DFT results

Formula	Case	Functional	new Ge-H bond length in the product [Å]
Ge(111) surface with each topmost Ge atom bonded to one H atom	etch step (*Ge)GeH2F + HCl(g) → *GeH + GeH2ClF(g) (HCl breaking the last Ge-Ge back bond), 1.25 nm² cell	r²SCAN+rVV10	1.54